DFT-HSE06 run on ordered Hf0.5Zr0.5O2 (Pc), aluminum substitutional on hafnium paired with a tantalum substitutional on hafnium, atomically ordered alloy, global-minimum geometry for each charge state q (remark: not checked against measurements) finished: change in formation energy at a hydrostatic volume change of -1.5% (charge 0) = -137 meV, change in formation energy at a hydrostatic volume change of +1.5% (charge 0) = 112 meV, change in formation energy at -2% biaxial strain in the (001) plane (charge 0) = -278 meV, change in formation energy at +2% biaxial strain in the (001) plane (charge 0) = 54 meV, change in formation energy at -1% strain under uniaxial stress along [100] (charge 0) = 7 meV, change in formation energy at +1% strain under uniaxial stress along [100] (charge 0) = -30 meV
DFT-HSE06 run on baddeleyite-type hafnia, lutetium substitutional on hafnium paired with a sulfur substitutional on oxygen, ground-state configuration in each charge state (remark: not checked against measurements) finished: change in formation energy at a hydrostatic volume change of -1.5% (charge +1, Fermi level at the valence band top) = 284 meV, change in formation energy at a hydrostatic volume change of +1.5% (charge +1, Fermi level at the valence band top) = -275 meV, change in formation energy at -2% biaxial strain in the (001) plane (charge +1, Fermi level at the valence band top) = 475 meV, change in formation energy at +2% biaxial strain in the (001) plane (charge +1, Fermi level at the valence band top) = -542 meV, change in formation energy at -1% strain under uniaxial stress along [100] (charge +1, Fermi level at the valence band top) = 152 meV, change in formation energy at +1% strain under uniaxial stress along [100] (charge +1, Fermi level at the valence band top) = -148 meV